First-principles data

NH<sub>2</sub>/NH-terminated a-Si<sub>3</sub>N<sub>4</sub> (4.3 NH<sub>2</sub> nm⁻², 4.3 NH nm⁻²), etch step (*N)3Si(NH2) + HF(g) + HF(g) → (*N)2SiF(NH2) + *NH + HF(g) (HF breaking the Si-N back bond, with a second HF as the proton's relay), scission of the 1.77 Å bond at the Si with starting Si-N bonds of 1.72, 1.75, 1.77 and 1.77 Å, in-plane cell area 1.16 nm² by r2SCAN+rVV10 (remark: its edge-sharing tetrahedra may be unusually reactive; one patch of a glass that a learned potential made; one site of one small amorphous model; the surface is metastable, as it has a lower form) → theoretical post-step slab gap (thin slab, incl. surface states, free of gaseous products) 3.88 eV
Si(100)(2×1) with two H atoms per dimer (one on each Si), etch step (*Si)2(*SiH)SiH + H(g) → (*Si)(*SiH)SiH2 + *Si (H• breaking the Si-Si back bond; doped with P; P in place of a subsurface Si, two bonds from the site), A<sub>cell</sub> = 1.18 nm² by r2SCAN+rVV10 (remark: a state is metallic, and so sensitive to the k-mesh; its k-points omit Γ, so the gap may be too wide) → theoretical electronic gap of the starting thin slab model, counting surface states 0.00 eV
amorphous SiO2 with 1.4 free OH per nm², etch step (*O)3SiF + HF(g) → (*O)2SiF2 + *OH (HF breaking the Si-O back bond), at the Si that starts bonded to F at 1.58, O at 1.63, O at 1.63 and O at 1.65 Å, whose 1.65 Å bond breaks, 1.45 nm² cell by HSE06-D3(BJ)//r2SCAN+rVV10 (remark: one patch of a glass that a learned potential made; one site of one small amorphous model; other bonds change too; the surface is metastable, as it has a lower form) → theoretical transition-state bandgap of the thin slab with surface states 6.65 eV, theoretical gap between the highest occupied and lowest unoccupied levels of the thin slab with adsorbed products, including surface states 7.00 eV
4H-SiC(000-1) slab with the remaining surface sites capped by H atoms, reaction CH3* + H* → CH2* + H2(g) (elimination from an adsorbed fragment; the group's H leaves with the other site's H) at two neighbouring top atoms (C-CH3 and C-H), A<sub>cell</sub> = 0.98 nm² by HSE06-D3(BJ)//r2SCAN+rVV10 (remark: its k-points omit Γ, so the gap may be too wide) → theoretical E<sub>gap</sub> (thin slab, incl. surface states, before reaction) 3.80 eV, highest occupied level of the slab relative to the vacuum level before the reaction -4.58 eV, slab ε<sub>LUMO</sub> referenced to the vacuum level (before reaction) -0.78 eV, theoretical transition-state bandgap of the thin slab with surface states included 1.55 eV, theoretical E<sub>LUMO</sub> − E<sub>HOMO</sub> of the thin slab after the step (surface states counted, any volatile product removed) 1.61 eV, vacuum-aligned highest occupied eigenvalue of the slab in the final state without any gas-phase product -4.41 eV